crystal & space group & case & theory & remark & result \\
\hline
amorphous phase of In-Ga-Zn-O with 1:3:6 cation stoichiometry & - & Zn atom (bonded to 4 O at 1.89 to 2.01 Å), quenched structure 4, no defects & r²SCAN with semicore states & such values missed their lab check; a learned potential made the glass & quadrupole coupling C_Q of ⁶⁷Zn -19.4 MHz \\
Rh₂Si & Pnma & vacancy-mediated Si self-diffusion jump, jump vector (-0.5, 0, -0.29) in fractional coordinates, jump length 3.46 Å & DFT-PBEsol & not checked against measurements & energy barrier 2.79 eV \\
AlAs & - & Hᵢ center, in the most stable geometry along its diffusion pathway & DFT-PBEsol & not checked against measurements & lowest principal value of the elastic dipole (positive if it expands the crystal) (charge +1, Fermi level at the valence band top) 4.0 eV; middle principal value of the elastic dipole (positive if it expands the crystal) (charge +1, Fermi level at the valence band top) 4.0 eV; highest principal value of the elastic dipole (positive if it expands the crystal) (charge +1, Fermi level at the valence band top) 6.7 eV \\
gas-phase dissociative electron attachment e⁻ + AlMe(CF3) → Al(CF3)⁻ + CH3 & - & - & r²SCAN-D4//ωB97X-D3(BJ) & not checked against measurements & thermochemical threshold energy at 0 K 1.12 eV \\
gas-phase reaction La(NEtMe)3 → LaH(NEtMe)2 + MeN=CHMe & - & - & transition-state theory on ωB97M-V//PBE0-D3(BJ) & not checked against measurements; the saddle lies below the separated products & log10 of the high-pressure rate constant in s⁻¹ (200 °C) 1.2; log10 of the high-pressure rate constant in s⁻¹ (300 °C) 4.5; log10 of the high-pressure rate constant in s⁻¹ (400 °C) 6.3 \\
AlN & - & C_{Al} center, charge 0, spin 1/2, about Cs symmetry, nucleus: Al with 4 N at 1.87 to 1.94 Å, 2.62 Å from the atom with the most spin, mean of 2 alike & PBEsol on HSE06 geometries & the isotropic part lacks core polarization & isotropic ²⁷Al hyperfine coupling a 42.6 MHz; axial ²⁷Al hyperfine coupling b (A∥ = a + 2b) 2.26 MHz \\
reaction 3 Rh(CH2CHCH2)(CO)2(g) + 4 SiH3N(CH3)2(g) → Rh3Si4(s) + 3 CH3CHCH2(g) + 4 HN(CH3)2(g) + 6 CO(g) + 5/2 H2(g) & - & - & RPBE//rev-vdW-DF2 & this method missed its lab check, putting depositions too far uphill & electronic reaction energy -2.31 eV; reaction free energy with each gas at 1 bar (200 °C) -7.38 eV; reaction free energy with each gas at 1 bar (300 °C) -8.45 eV; reaction free energy with each gas at 1 bar (400 °C) -9.49 eV \\
ZnF2(110) with one added ZnF2 unit & - & reaction Zn* + 2 F* + 2 SiCl4(g) → ZnCl2(g) + 2 SiFCl3(g) at the added Zn atom (originally bonded to 5 F), 1.65 nm² cell & HSE06-D3(BJ)//r²SCAN+rVV10 & r2SCAN+rVV10 missed its lab check on which materials etch & overall reaction energy per atom removed -0.16 eV \\